First-principles data

r2SCAN gives Mo2CrPtN (P4/mmm) (remark: doubtful) a lattice constant a of 4.071 Å and a length of lattice vector c of 3.962 Å. r2SCAN predicts that cubic Ca<sub>6</sub>Sn<sub>2</sub>O (#225) has a lattice constant a of 9.831 Å, a density of 3.453 g/cc, an average nearest-neighbor distance of 2.639 Å and a minimum atomic pair distance r<sub>min</sub> of 2.400 Å. r2SCAN gives Pt7Ag5 (P2/m) a lattice constant a of 6.304 Å, a unit-cell parameter b of 4.002 Å and a length of lattice vector c of 7.984 Å. r2SCAN gives a Cu substitutional on Pd (next to 4 Mo and 8 Pd) in tetragonal MgMoPd<sub>6</sub> (#123) (1 out of 24) a lattice constant a of 3.912 Å, a length of lattice vector c of 7.807 Å, an avg. dopant–NN distance (12 neighbors) of 2.707 Å and a per-atom volume change ΔV/V<sub>0</sub> of -0.403 %. r2SCAN gives tetragonal TiAu (#123) a lattice constant a of 2.907 Å and a length of lattice vector c of 3.958 Å. r2SCAN gives monoclinic Zr<sub>3</sub>MoRu<sub>2</sub>Si<sub>3</sub> (#8) a lattice constant a of 6.963 Å, a unit-cell parameter b of 11.87 Å and a length of lattice vector c of 3.504 Å. r2SCAN predicts that Cr substituting for Mo in alpha-MoB2 (P6/mmm) (1 in 8) has a lattice constant a of 3.033 Å, a length of lattice vector c of 3.270 Å, an avg. dopant–NN distance (12 neighbors) of 2.378 Å and a per-atom volume change ΔV/V<sub>0</sub> of -0.848 %. HSE06 gives a Cl substitutional on Br (next to 1 Pd) in tetragonal Cs<sub>2</sub>PdHgBr<sub>6</sub> (#139) (1 out of 24) a lattice constant a of 7.991 Å, a length of lattice vector c of 11.43 Å, a mean separation between the doped site and its nearest neighbour (NN) of 2.331 Å and a per-atom volume change ΔV/V<sub>0</sub> of -0.520 %. r2SCAN gives a Mg substitutional on Si (next to 4 Si) in hexagonal GeSi<sub>2</sub> (#194) (1 out of 24) a lattice constant a of 3.891 Å, a length of lattice vector c of 19.44 Å, an avg. dopant–NN distance (4 neighbors) of 2.573 Å and a per-atom volume change ΔV/V<sub>0</sub> of 1.554 %. r2SCAN predicts that Pb8S5Se3 (Pm) has a lattice constant a of 7.408 Å, a unit-cell parameter b of 4.278 Å and a length of lattice vector c of 14.19 Å. r2SCAN gives an Al substitutional on Si in hexagonal Y<sub>5</sub>Si<sub>3</sub> (#193) (1 out of 12) a lattice constant a of 8.477 Å, a length of lattice vector c of 6.425 Å, an avg. dopant–NN distance (11 neighbors) of 3.234 Å and a per-atom volume change ΔV/V<sub>0</sub> of 0.953 %. PBEsol gives tetragonal Ti<sub>2</sub>Pd<sub>5</sub>Cu (#139) a lattice constant a of 5.499 Å, a length of lattice vector c of 7.508 Å, a density of 10.11 g/cc, an average nearest-neighbor distance of 2.702 Å and a mean bond length at the Ti site for 12-fold coordination of 2.718 Å. r2SCAN predicts that an I substitutional on Se in hexagonal ordered YTe<sub>0.5</sub>Se<sub>0.5</sub> (#194) (1 out of 8) has a lattice constant a of 4.178 Å, a length of lattice vector c of 14.25 Å, an avg. dopant–NN distance (6 neighbors) of 3.101 Å and a per-atom volume change ΔV/V<sub>0</sub> of 1.684 %. r2SCAN gives a Ge substitutional on Bi in orthorhombic CsNa<sub>2</sub>Bi (#59) (12.5% Ge doping) a lattice constant a of 5.464 Å, a unit-cell parameter b of 7.669 Å, a length of lattice vector c of 7.807 Å, an avg. dopant–NN distance (6 neighbors) of 3.142 Å and a per-atom volume change ΔV/V<sub>0</sub> of -0.737 %. r2SCAN gives orthorhombic ordered SrPtGa<sub>0.5</sub>Al<sub>0.5</sub> (#72) a lattice constant a of 6.304 Å, a unit-cell parameter b of 14.07 Å, a length of lattice vector c of 6.308 Å, a density of 7.861 g/cc, an average nearest-neighbor distance of 2.795 Å and a minimum atomic pair distance r<sub>min</sub> of 2.537 Å. r2SCAN predicts that a Si substitutional on P in triclinic Ag<sub>3</sub>PO<sub>4</sub> (#2) (1 out of 4) has a lattice constant a of 4.955 Å, a unit-cell parameter b of 5.524 Å, a length of lattice vector c of 9.306 Å, an avg. dopant–NN distance (4 neighbors) of 1.641 Å and a per-atom volume change ΔV/V<sub>0</sub> of -1.018 %. r2SCAN gives tetragonal Mg<sub>7</sub>Al (#139) a lattice constant a of 4.419 Å and a length of lattice vector c of 17.73 Å. r2SCAN predicts that a Cu substitutional on Ir in tetragonal TiIrCoAl (#99) (1 out of 8) has a lattice constant a of 3.009 Å, a length of lattice vector c of 5.814 Å, an avg. dopant–NN distance (14 neighbors) of 2.765 Å and a per-atom volume change ΔV/V<sub>0</sub> of -0.268 %. r2SCAN predicts that orthorhombic YLuS<sub>3</sub> (#63) has a lattice constant a of 3.771 Å, a unit-cell parameter b of 12.40 Å and a length of lattice vector c of 9.406 Å. r2SCAN predicts that Au substituting for Ni in CaNiGa4 (Pmma) (1 in 4) has a lattice constant a of 7.589 Å, a unit-cell parameter b of 4.008 Å, a length of lattice vector c of 7.065 Å, an avg. dopant–NN distance (9 neighbors) of 2.706 Å and a per-atom volume change ΔV/V<sub>0</sub> of 3.890 %. PBEsol predicts that an Au substitutional on Bi (5-fold site) in orthorhombic BaAg<sub>2</sub>Bi<sub>2</sub> (#67) (1 out of 12) (remark: doubtful: the k-mesh, or the interpolation on it, may be too coarse) has a lattice constant a of 6.881 Å and a unit-cell parameter b of 6.907 Å. HSE06 gives SrMg2AsP (Cmmm) a lattice constant a of 5.932 Å, a unit-cell parameter b of 13.32 Å, a length of lattice vector c of 5.935 Å, a density of 3.430 g/cc, an average nearest-neighbor distance of 2.763 Å and a mean bond length at the Sr site for 8-fold coordination of 3.456 Å. r2SCAN gives a Co substitutional on Ru in orthorhombic TiRu<sub>2</sub>Ni<sub>2</sub>Al<sub>3</sub> (#38) (25% Co doping) a lattice constant a of 2.972 Å, a unit-cell parameter b of 11.93 Å, a length of lattice vector c of 5.723 Å, an avg. dopant–NN distance (14 neighbors) of 2.700 Å and a per-atom volume change ΔV/V<sub>0</sub> of -1.719 %. PBEsol predicts that a thin film exposing the (010) face of CaZrO<sub>3</sub> (around 10 Å in thickness, indices relative to the ordered structure's axes) has a lattice constant a of 3.159 Å, a unit-cell parameter b of 7.622 Å, an average nearest-neighbor distance of 2.102 Å and a z<sub>max</sub> − z<sub>min</sub> of the atomic positions of 9.257 Å. PBEsol predicts that a Pb substitutional on Sb (5-fold site) in orthorhombic LaCu<sub>2</sub>Sb<sub>2</sub> (#67) (1 out of 12) has a lattice constant a of 6.448 Å, a unit-cell parameter b of 6.518 Å, a length of lattice vector c of 10.12 Å, an avg. dopant–NN distance (5 neighbors) of 2.670 Å and a per-atom volume change ΔV/V<sub>0</sub> of 0.222 %. r2SCAN predicts that a Sb substitutional on Se (5-fold site) in monoclinic ordered Rb<sub>0.5</sub>K<sub>0.5</sub>FeSe<sub>2</sub> (#5) (1 out of 16) has a lattice constant a of 7.454 Å, a unit-cell parameter b of 12.11 Å, a length of lattice vector c of 5.695 Å, an avg. dopant–NN distance (2 neighbors) of 2.557 Å and a per-atom volume change ΔV/V<sub>0</sub> of 1.115 %. r2SCAN predicts that a Hg substitutional on Ag in monoclinic La<sub>2</sub>AgP<sub>2</sub>O (#12) (1 out of 6) has a lattice constant a of 15.27 Å, a unit-cell parameter b of 4.340 Å, a length of lattice vector c of 10.21 Å, an avg. dopant–NN distance (3 neighbors) of 2.533 Å and a per-atom volume change ΔV/V<sub>0</sub> of 0.390 %. HSE06 predicts that a 2D sheet of SbAsO<sub>3</sub> has a lattice constant a of 4.663 Å, a unit-cell parameter b of 7.025 Å and a z<sub>max</sub> − z<sub>min</sub> of the atomic positions of 4.082 Å. r2SCAN gives an As substitutional on Sb in monoclinic Ga<sub>2</sub>AlPSb<sub>2</sub> (#8) (1 out of 10) a lattice constant a of 7.189 Å, a unit-cell parameter b of 12.49 Å, a length of lattice vector c of 4.153 Å, an avg. dopant–NN distance (4 neighbors) of 2.491 Å and a per-atom volume change ΔV/V<sub>0</sub> of -1.565 %. r2SCAN predicts that tetragonal Ti<sub>8</sub>AlC<sub>4</sub> (#87) has a lattice constant a of 10.59 Å and a length of lattice vector c of 3.114 Å. r2SCAN gives a Cl substitutional on S in tetragonal Ga<sub>2</sub>S<sub>2</sub>Te (#109) (1 out of 12) a lattice constant a of 7.163 Å, a length of lattice vector c of 10.31 Å, an avg. dopant–NN distance (3 neighbors) of 2.874 Å and a per-atom volume change ΔV/V<sub>0</sub> of 1.491 %. r2SCAN gives a Sn substitutional on Ga (site 4 of 4) in monoclinic ordered Sc<sub>0.125</sub>Ga<sub>0.5</sub>Al<sub>0.375</sub>N (#8) (1 out of 8) a lattice constant a of 11.82 Å, a unit-cell parameter b of 3.220 Å, a length of lattice vector c of 11.14 Å, an avg. dopant–NN distance (4 neighbors) of 2.090 Å and a per-atom volume change ΔV/V<sub>0</sub> of 3.037 %.